Sr2ReO3N (Cmcm, no. 63) by r2SCAN → ΔE_f -2.23 eV atom⁻¹
cesium protactinium uranium oxide CsPaUO6 (Imma, no. 74) by r2SCAN → valence-band separation E_v1 − E_v2 0.00 eV
potassium sodium copper hydride KNa2CuH4 (I-4, no. 82) by r2SCAN → ΔE_f -0.15 eV atom⁻¹
InNbOCl4 (C2) by r2SCAN+rVV10 → occupation n_2p per O atom 4.7, occupied O 2p band center relative to the valence band maximum -4.03 eV, occupation n_3p per Cl atom 5.3, occupied Cl 3p band center relative to the valence band maximum -2.87 eV
plutonium osmium silicide Pu2Os3Si (R-3m, no. 166) by r2SCAN → magnitude of m_s(Pu) with SOC 4.27 μB, magnitude of m_s(Os) with SOC 0.56 μB, total spin magnetic moment with spin-orbit coupling 7.54 μB per formula unit
CaAuInAl (C2/m) by r2SCAN → imaginary part of the dielectric constant due to interband transitions at 0.5 eV 37, imaginary part of the dielectric constant due to interband transitions at 0.75 eV 31, imaginary part of the dielectric constant due to interband transitions at 1 eV 25, imaginary part of the dielectric constant due to interband transitions at 1.25 eV 24, imaginary part of the dielectric constant due to interband transitions at 1.5 eV 23, imaginary part of the dielectric constant due to interband transitions at 2 eV 22
sodium lithium copper hydride NaLi2CuH4 (I-42m, no. 121) by HSE06 → calculated E_g 3.20 eV
RbMgTiBr6 (C2/c) by r2SCAN+U+rVV10 → net magnetic moment μ 0.11 μB per atom